Simulation summary

At the RPBE on rescaled rev-vdW-DF2 geometries level, substitutional Rh on one Si site 1.9 Å below the Si-terminated PtSi(011) surface (crystal axes b, a, c in order of increasing length) (remark: the same calculation in rev-vdW-DF2 missed its lab check on pure metals) shows a substitution energy (Rh taken from solid Rh, Si returned to solid Si) of 1.35 eV and a segregation energy (from the like site 5.1 Å deep, negative if this site is favored) of -0.17 eV.